crystal	case	functional	remark	result
bare C54-TiSi2(001)	C atom (in C2H6ClSi; bonded to 3 H and Si; one of 2 alike) of reacted SiMe2Cl2 (split into C2H6ClSi (on Si and Ti) and Cl (on Ti)), coverage 0.64 per nm²	r²SCAN+rVV10	the thin slab distorts; the surface is metastable, as it has a lower form; other products may be lower	C-H bond distance 1.09 Å; C-Si bond distance 1.86 Å; vertical distance above the highest heavy atom of the adsorbate-free surface 3.5 Å
Al(C2H5)3 adsorbed on Al-terminated RuAl(100) precovered with 2.5 Me-amd per nm²	1.61 nm² cell, Me-amd: N,N'-dimethylacetamidinate	rev-vdW-DF2	this method missed its lab check on clean surfaces; the clean surface's cell may differ in width	change in E_ads with respect to the pristine surface (positive = less strongly bound) 0.71 eV
V_Si on the Mo–Si-terminated C11b MoSi2(103) surface	unreconstructed surface	RPBE + transition-state theory with r²SCAN vibrations	the same calculation in r2SCAN missed its lab check on pure metals' adatoms; this ideal face wouldn't be stable in equilibrium	log10 of the in-plane defect diffusivity perpendicular to [010] in cm²/s at 300 °C -15.7
Zn2SiO4 in non-crystalline form	reaction Si-O + H2 → Si-H + H-O of one molecule with one Si-O bond, attack on Si with 4 O ligands, at one bond of length 1.6 Å selected for a low TS, leaving O attached to 1 Si and 1 Zn at 109° relative to the bond	r²SCAN+rVV10	a learned potential made the glass; reducing the cations instead may be far more favourable; the highest of 2 saddles; rough, as the saddle's unstable mode wasn't resolved; a higher saddle may lie on the way	zero-point energy correction to the transition-state energy relative to the free gas and the empty glass 0.17 eV
tetragonal (P4mm) PbZr0.5Ti0.5O3(001) sandwiched between short-circuited Cr(001) electrodes	16 cation planes thick, ending in (Zr,Ti)O2 below and PbO above, ordered alloy, bcc Cr strained to fit the film, abrupt single-domain model, at the bottom electrode	PBEsol with a finer k-mesh on r²SCAN+rVV10 geometries	the same calculation in r2SCAN+rVV10 missed its lab check; sensitive to spin; a band edge may be pinned at the Fermi level; carriers spilled into the film in r2SCAN+rVV10, so barriers and fields reflect a pinned band edge, not the interface; electrons in the film probably pin an interface's barrier; includes any change in the interface's bonding	Δφ_Bn on switching P from pointing toward the electrode to pointing away from it 0.38 eV
reaction Al(C2H5)(acac)* → Al(acac)* + C2H5* on Al-terminated Ni2Al3(10-11)	acac: acetylacetonate	harmonic transition-state theory on optB88-vdW//rev-vdW-DF2	the same calculation in rev-vdW-DF2 missed its lab check on barriers; the saddle has no imaginary mode on a rigid slab	log10 k_f(200 °C) in s⁻¹ 2.6; log10 k_f(300 °C) in s⁻¹ 4.1; log10 k_f(400 °C) in s⁻¹ 5.2; log10 of the backward rate constant in site⁻¹ s⁻¹ at 300 °C and unit coverages 6.1
amorphous Ga-Zn-O with Ga:Zn = 2:1	O atom (bonded to 2 Ga and 2 Zn; 3.07 Å from the defect) at an O vacancy (charge +2; the missing O was bonded to 2 Ga and 2 Zn; nearest metals Ga at 2.2 Å, Zn at 2.4 Å, Ga at 2.4 Å, Zn at 2.7 Å and Zn at 2.8 Å)	HSE06 on r²SCAN geometries	such values missed their lab check; a learned potential made the glass	NQCC C_Q for ¹⁷O -1.88 MHz
aqueous species Rh(C2H3O2)(H2O)5²⁺	octahedral, singlet, ligand bound by 1 carboxyl O; ligand, in any protonation state: acetate	B3LYP-D4/C-PCM with no outer waters	-	highest harmonic vibrational frequency 3772 cm-1
antiparallel bilayer of GaSe-type AlTe sliding from AbbA BaaB to AbbA CbbC stacking	stacking listed bottom to top, anions in uppercase	DFT (LDA)	not checked against measurements	in-plane lattice constant held at the single-layer value 4.025 Å; sliding barrier height leaving AbbA BaaB stacking 19.57 meV per unit cell; sliding barrier per area (out of AbbA BaaB stacking) 1.395 meV/Å²; ΔE_slide from AbbA CbbC stacking 16.60 meV per unit cell; peak interlayer shear stress (out of AbbA BaaB stacking) 283 MPa
amorphous In-Zn oxide (In:Zn = 1:2)	Zn atom (bonded to 4 O and 1 H; to 4 O without the defect; 1.87 Å from the defect) at an O vacancy holding one H (charge +1; as H on metal; the missing O was bonded to 3 In and 2 Zn; nearest metals Zn at 1.9 Å, In at 2.1 Å, In at 2.5 Å, In at 2.7 Å and Zn at 2.7 Å)	HSE06 on r²SCAN geometries	such values missed their lab check; a learned potential made the glass	⁶⁷Zn NQCC (C_Q) -29.6 MHz
short-circuited metal-ferroelectric-metal capacitor of P4mm PbTiO3(001) with RuO2-terminated SrRuO3(001) as the metal	PbO-terminated, 17 cation planes, SrRuO3 cubic perovskite electrodes strained to the film, abrupt single domain, full Ca substitution in the top terminal plane	PBEsol on r²SCAN+rVV10 geometries	not checked against measurements; sensitive to spin; a band edge is near the Fermi level in r2SCAN+rVV10, so carriers may spill into the film	average electron barrier of the two contacts, poled up minus poled down -0.13 eV
gaseous MoO2H(iPr-amd)⁻	doublet, anion of: (N,N'-diisopropylacetamidinato)hydridodioxomolybdenum	ωB97X-D3(BJ)	-	min ∠H-Mo-O 105 °; maximum H–Mo–O valence angle 106 °; θ(N–Mo–N) 57 °; min ∠N-Mo-O 90 °; maximum N–Mo–O valence angle 145 °; θ(O–Mo–O) 115 °
clean anatase TiO2(101)	Al atom (in CH3Al; bonded to C, and to 3 O of the surface) of the adsorbed product of the step AlMe2* → AlMe* + Me* (earlier: AlMe3 monomer dissociates at its bond to Me), 0.86 nm⁻² coverage	r²SCAN ΔSCF on r²SCAN+rVV10 geometries	not checked against measurements; the product may have lower forms	Al 2p3/2 core-level shift vs. Al bonded to 3 C in gas-phase Al(CH3)3 -0.13 eV; ΔE_IS(Al 2p3/2) relative to Al bonded to 3 C in gaseous AlMe3 1.45 eV; final-state (screening) contribution to the Al 2p3/2 core-level shift relative to Al bonded to 3 C in gaseous AlMe3 -1.58 eV
GaN(10-10), with one F on each top Ga and one H on each top N, after replacing 1.0 N per nm² by 3 F each	reaction N(surface) + 3/2 F2(g) → 3 F(surface) + 1/2 N2(g), 0.99 nm² cell	HSE06//r²SCAN+rVV10	not checked against measurements; a rebuilt layer, which a real surface needn't reach	cumulative average reaction energy up to this coverage, starting from zero -8.16 eV
interstitial O near the interface of SiO2 on the polar faces of Al0.25Ga0.75N	0.3 Å into the amorphous SiO2 from interface 2, the N face, (000-1), of Al0.25Ga0.75N against SiO2, bonded to 1 Ga + 1 O + 1 Si at charge +2, bonded to 1 Ga + 1 Si at charge -2	hybrid DFT (HSE06)	one site in one model; one charge is only metastable; the defect moves or rebonds away from this site; this method missed its lab check; includes rebonding	ε_vert(+2→+1) − E_VBM(Al0.25Ga0.75N) 3.93 eV; lattice relaxation energy following the vertical +2 → +1 transition 4.27 eV; ΔQ = (Σ m_i ΔR_i²)^½ between charge states +2 and +1 4.6 amu^½ Å
fluorinated β-phase Ga2O3(010) with terminal and bridging F densities of 2.9 and 8.7 per nm²	Cl atom (bonded to 2 Ga of the surface) of reacted HfCl4 (split into Cl3Hf (on F and Ga) and Cl (on Ga)), 0.73 nm⁻² coverage	r²SCAN+rVV10	the surface is metastable, as it has a lower form; other products may be lower	min. Cl-Ga bond length (to surface) 2.21 Å; Cl-Ga bond length to surface (max) 2.57 Å; vertical distance above the highest heavy atom of the adsorbate-free surface 0.3 Å